Task: estimate the DD-PBE0 on HSE06 geometries result for a tin substitutional paired with a platinum substitutional in elemental silicon (Si) (charge +1, spin 1/2, about Cs symmetry, nucleus: Pt with 3 Si at 2.34 to 2.35 Å and 1 Sn at 2.59 Å, part of the defect, 2.35 Å from the atom with the most spin) (remark: transition-metal guests' couplings missed their lab check; the orbital term is left out, and may be large).
Answer: anisotropic ¹⁹⁵Pt hyperfine coupling constant b (A∥ = a + 2b) 235 MHz